Calculated properties

1. non-crystalline SiCN hydrogenated to 39 at.% H (cell formula Si<sub>36</sub>N<sub>22</sub>C<sub>28</sub>H<sub>54</sub>), reaction Si-CH3 + H2 → Si-H + CH4 of one molecule with one Si-CH3 bond, transition state for one representative 1.87 Å Si–C bond, attacked Si coordinated by 2 N and 2 C, leaving C by 3 H and 1 Si at 107°, 111° and 115° to that bond: r2SCAN+rVV10 (remark: the glass is a bond-switching model; other bonds change too) Bader charge of the attacked Si 2.92 e, Bader charge of the leaving C -0.44 e, Bader charge of the molecule's attacking H -0.44 e, Bader charge of the transferred H 0.09 e